{"formula": "NaSrHgBi", "sg": "#216", "xc": "mTASK", "hole effective mass (harmonic mean over directions) [m_0]": 0.262}
{"formula": "CuTa₃Nb₂Ru₆", "sg": "#99", "xc": "PBEsol", "formation enthalpy [eV/atom]": -0.23}